DFT results

According to DFT (r2SCAN), CdNS3 (R-3) has a D(E) averaged from about 0.4 eV below to about 0.4 eV above EF of 0.164 states/eV per atom.